FeCoPt in P-6m2, (11-20) surface, 8.2 Å film by DFT-PBEsol => surface energy 2.22 J/m²
α-MoO<sub>3</sub>, Li<sub>Mo</sub>, with 12.5% lithium by rVV10 => computed gap between filled and empty levels 0.415 eV
Fe<sub>3</sub>Al<sub>5</sub> in P4/mmm, (110) surface, slab thickness = 8.3 Å by DFT-PBEsol => density of states within about 0.2 eV of the Fermi level 0.708 states/eV per atom, spin polarisation near the Fermi level -52.36 %, largest spin moment on one atom 1.732 μB
Sc2Al3Ge2, (100) film, about 10 Å thick (on the ordered crystal's own axes), with Ga for the outermost Al by DFT-r2SCAN => work function 4.10 eV
cubic Laves phase YbIr<sub>2</sub>, neutral N<sub>i</sub>, 24-atom supercell by DFT-r2SCAN => largest shift of a host atom 0.419 Å
SrGeP2O8 in C2/c, Si substituting for P, 1 in 8 by DFT-r2SCAN => net spin moment of the cell 1 μB, largest spin moment on one atom 0.541 μB
ordered Hf<sub>0.5</sub>Ti<sub>1.5</sub>NbC<sub>3</sub> in C2/m, neutral V<sub>Ti</sub> (site 1 of 2), 36-atom supercell by r²SCAN+SOC => density of states within about 0.4 eV of the Fermi level 0.239 states/eV per atom
Ba<sub>3</sub>FeRuO<sub>8</sub> in R3m by DFT-PBEsol => volume 15.6 Å³ per atom
Rh<sub>2</sub>Au<sub>3</sub>Zn<sub>4</sub> in P-3m1 by PET-OMat-S (machine-learned potential) => formation energy -0.27 eV per atom
YbCuBi in P6<sub>3</sub>mc, (10-10) surface, slab thickness = 15.9 Å by r²SCAN+D4 => surface energy 1.15 J/m²
ZrNi<sub>2</sub>Si<sub>2</sub> in I4/mmm, Fe<sub>Ni</sub>, site fraction 1/10 by DFT (LDA) => density of states within about 0.4 eV of the Fermi level 0.613 states/eV per atom
delta-Al<sub>3</sub>Ni<sub>2</sub>, Cr<sub>Al</sub> (6-fold site), site fraction 1/18 by mBEEF => density of states within about 0.4 eV of the Fermi level 0.342 states/eV per atom, spin polarisation near the Fermi level 12.87 %, net spin moment of the cell 3.735 μB, largest spin moment on one atom 3.415 μB
Cr<sub>3</sub>Au<sub>5</sub> in Cmmm by DFT-r2SCAN (remark: not the ground state) => lattice constant a 7.402 Å, lattice constant b 8.511 Å, lattice constant c 4.334 Å
GaGe<sub>2</sub>Bi in I-42d by DFT-PBEsol => density of states within about 0.4 eV of the Fermi level 0.159 states/eV per atom
HfTiZnN in Cmcm by SOGGA11 => volume 14.3 Å³ per atom
HfWNbC<sub>3</sub> in P3m1 by DFT-r2SCAN => lattice constant a 3.177 Å, lattice constant c 7.740 Å
CaAl2O4 in P21/m by DFT-PBEsol => onset of strong absorption (10 per μm) 5.830 eV, reflectance at 589 nm 9.056 %, refractive index at 589 nm 1.861, extinction coefficient at 589 nm 0.000, refractive index at 193 nm 2.257, extinction coefficient at 193 nm 0.288 [experimental value: CaAl2O4 (P21/c): refractive index = 1.643 (at 589 nm, single value)]
Y<sub>3</sub>Ir in Pnma, (010) surface, slab thickness = 13.8 Å by r²SCAN+SOC (remark: doubtful: it includes the strain energy of another functional's geometry) => surface energy 1.03 J/m²
HfZr<sub>4</sub>TiN<sub>6</sub> in P4mm, Se<sub>N</sub> (site 6 of 6), site fraction 1/24 by N12 (remark: doubtful: it includes the strain energy of another functional's geometry) => substitution energy 4.49 eV
HfTa<sub>3</sub> in P4/mmm by DFT-r2SCAN => bulk modulus 171 GPa
La2Ni in C2/m by SG4 => density of states within about 0.4 eV of the Fermi level 1.176 states/eV per atom
Ni<sub>8</sub>P in I4/mmm, (101) surface, slab thickness = 9.4 Å by DFT-r2SCAN => density of states within about 0.2 eV of the Fermi level 1.013 states/eV per atom, spin polarisation near the Fermi level -56.12 %, largest spin moment on one atom 0.736 μB
TiV<sub>5</sub>W<sub>6</sub> in Immm by r²SCAN+SOC => density of states within about 0.4 eV of the Fermi level 0.969 states/eV per atom
PdPt<sub>3</sub>Ge<sub>2</sub> in Pmc2<sub>1</sub>, neutral Pd<sub>Ge</sub> (next to 4 Pd and 5 Pt), 24-site supercell, all Δμ = 0 relative to the elemental phases by PET-MAD-S 1.6 (machine-learned potential) (remark: doubtful: it relaxed to a cell whose proportions differ from the given one's by over 8%) => formation energy 1.65 eV
MgCd<sub>2</sub>Se<sub>2</sub>Te in P3m1, (11-20) surface, slab thickness = 6.6 Å by rMS-RPBEl => electron affinity 3.44 eV
NiPSe<sub>3</sub> in C2/m, nanosheet, 1-layer by r²SCAN+rVV10 (remark: not the ground state) => formation energy -0.21 eV per atom
Sr<sub>3</sub>Zr<sub>2</sub>PbO<sub>9</sub> in P-3m1 by DFT-HSE06 => volume 14.4 Å³ per atom
Hf<sub>2</sub>TiGe<sub>2</sub> in P4/mbm by DFT-PBEsol => elastic constant C33 223.6 GPa, elastic constant C44 120.7 GPa, highest zone-centre vibration of the computed cell 273.7 cm⁻¹, Poisson's ratio (Hill average) 0.233, longitudinal speed of sound in a polycrystal 5.103 km/s, transverse speed of sound in a polycrystal 3.009 km/s
Zr<sub>3</sub>Ni in Cmcm, Zn<sub>Ni</sub>, site fraction 1/6 by BEEF-vdW (remark: doubtful: it includes the strain energy of another functional's geometry) => substitution energy 0.88 eV
Zr<sub>2</sub>TiGeO<sub>8</sub> in Cmmm by DFT (LDA) => computed widest gap near the Fermi level 1.476 eV, computed gap between filled and empty levels 1.476 eV
ZrAuCu in P-6m2, (11-20) surface, slab thickness = 8.9 Å by DFT-r2SCAN => density of states within about 0.2 eV of the Fermi level 0.902 states/eV per atom
ordered Sc<sub>0.2</sub>In<sub>0.6</sub>Ga<sub>0.2</sub>N in R3m, (11-20) surface, slab thickness = 5.2 Å by DFT-PBEsol => surface energy 1.52 J/m²